Crystal	System	Theory	Remark	Result
F2 on an a-SiO2 surface with an OH density of 4.1 nm⁻²	adsorbed without dissociation, 0.69/nm²	r2SCAN+rVV10	one small patch, and a learned potential made the glass; the surface is metastable, as it has a lower form; at best metastable, as a reacted form is lower in r2SCAN+rVV10	Q_Bader(adsorbate), net -0.22 e; adsorbate-induced shift of the vacuum level 0.20 eV
HNEtMe adsorbed on amorphous HfO2 with 6.7 OH per nm²	coverage 0.84 per nm², intact	r2SCAN+rVV10	one small patch, and a learned potential made the glass	Q_Bader(adsorbate), net 0.05 e; adsorbate-induced shift of the vacuum level -0.41 eV
CCHCHC(C)C adsorbed on Ru(0001)	-	rev-vdW-DF2	-	adsorbate net charge from Bader charge analysis -1.45 e; adsorbate-induced work function change, one adsorbate per 1.02 nm² -0.34 eV; highest adsorbate normal-mode frequency (harmonic approximation) 3045 cm⁻¹
NH3(ads) on Mo(110) precovered with cyclopentadienyl (Cp) groups at 2.3 per nm²	simulation cell of 1.75 nm² in the surface plane	rev-vdW-DF2	-	adsorbate net charge from Bader charge analysis 0.03 e; adsorbate-induced work function change -0.10 eV; highest adsorbate normal-mode frequency (harmonic approximation) 3426 cm⁻¹